Formula & Space group & System & Method & Remark & Result \\
\hline
ordered NiSe$_{0.5}$Te$_{0.5}$ & P$\bar{3}$m1, No. 164 & lattice fixed to that of Cr$_{2}$SeTe & SCAN & - & calculated band gap 0.0 eV \\
SrGeO3 & R32 & at 10 GPa & rigid-ion Morse (force field) & without LO-TO splitting & highest zone-center phonon frequency 917 cm-1 \\
PbZr$_{3}$O$_{4}$F$_{6}$ & Fm$\bar{3}$m, No. 225 & at a pressure of 8 GPa & GGA-PBEsol & - & lowest optical phonon at the zone centre (negative if imaginary) 66.15 cm⁻¹ \\
Mg3Sb2 & P-3m1 & +1% biaxial strain in the (11-20) plane, other dimensions held & PET-OMat-S (machine-learned potential) & - & energy relative to the unstrained cell 1.442 meV/atom; mean in-plane stress, positive in tension 0.864 GPa \\
ErCd & Pm-3m & - & MACE-MPA-0 (machine-learned potential) & without LO-TO splitting & highest zone-center phonon frequency 95 cm-1 \\
CsCdI$_{2}$Br & Pmmm, No. 47 & uniaxial strain ε = +2.4% along [010] & HSE06@PBE & - & calculated band gap 2.2 eV \\
PtCo2NiSi4 & Pm & - & GGA-PBE & - & density 7.857 g/cm³; mean distance to the nearest neighbour 2.302 Å; lattice constant a 5.213 Å; lattice constant b 3.360 Å; lattice constant c 5.840 Å; β of the conventional cell 90.57 ° \\
NaFeZn3F9 & P-6c2 & - & PBE+U & - & net magnetic moment 0.3 μB/atom \\